PBEsol on rescaled r2SCAN geometries predicts that decohesion at a (111) layer of selenium atoms substituting for iridium in iridium (Fm3̄m) (Se areal density 3.91 nm⁻², i.e. 1 per 4 in-plane primitive cells, uncharged cell, interlayer spacing 2.22 Å at the cut) (remark: the same calculation in r2SCAN missed its lab check) has a change in relaxed work of separation per Se atom (bulk-to-surface segregation energy, negative if embrittling) of -2.44 eV and a relaxed (W_sep − W_sep,pure)/W_sep,pure of -28.9 %.